First-principles data

We ran r²SCAN+rVV10 + harmonic transition-state theory on rescaled rev-vdW-DF2 geometries and vibrations on N penetration into Ru(10-11) (weakest-bound atom of a 10.6 atoms/nm² N adlayer (7 per supercell), from its preferred adsorption site to its preferred subsurface site in the top 2.15 Å, others still adsorbed) (remark: not checked against measurements; metastable, as a structure with two adatoms bonded lies lower; the highest saddle may be that of a move along the surface) and found that its rate constant at 200 °C expressed as log₁₀(k/s⁻¹) is -3.4, its rate constant at 300 °C expressed as log₁₀(k/s⁻¹) is -0.6 and its rate constant at 400 °C expressed as log₁₀(k/s⁻¹) is 1.4.
We ran rev-vdW-DF2 + harmonic transition-state theory on outward diffusion of H at the Si/Ti-terminated C54-TiSi2(131) surface (axes a < b < c, 1.4 H atoms/nm², from its most stable site 2.15 to 4.3 Å deep to that up to 2.15 Å deep, no tunneling) (remark: not checked against measurements) and found that its rate constant at 200 °C expressed as log₁₀(k/s⁻¹) is 10.2, its rate constant at 300 °C expressed as log₁₀(k/s⁻¹) is 10.8 and its rate constant at 400 °C expressed as log₁₀(k/s⁻¹) is 11.2.
When the reaction Si-CH3 + H2S → Si-SH + CH4 of one molecule with one Si-CH3 bond in Si40C44H60 model of a-SiC:H at 42 at% H (at one typical 1.88 Å bond of the attacked SiC4 unit, leaving-group C attached to 3 H and 1 Si, its other bonds at 106°, 108° and 120° to this one) is calculated with transition-state theory on r²SCAN+rVV10 (remark: not checked against measurements; the glass is a bond-switching model; may be several orders of magnitude too high; no tunnelling or back reaction), the log10 of the rate constant in s⁻¹ from the pre-reaction complex at 25 °C is -15.1 and the log₁₀ of the pseudo-first-order rate constant per bond in s⁻¹, in equilibrium with gas at 1 bar and 25 °C is -32.9.
We ran rev-vdW-DF2 + harmonic transition-state theory on F migration (outward) at ZrSi2(021) (Si termination) (axes c < a < b, the most weakly bound atom of an adsorbed layer of 9.8 F atoms/nm² (6 per cell), with the others left on the surface, from its most stable site up to 2.58 Å deep to that on the surface) (remark: not checked against measurements; metastable, as a structure with a displaced host atom lies lower; a whole plane shifted sideways, so it may depend on the slab's size; a lower minimum on the inner side makes the barrier from there higher; the saddle leads to a state with another adatom moved) and found that its rate constant at 200 °C expressed as log₁₀(k/s⁻¹) is -1.5, its rate constant at 300 °C expressed as log₁₀(k/s⁻¹) is 1.0 and its rate constant at 400 °C expressed as log₁₀(k/s⁻¹) is 2.8.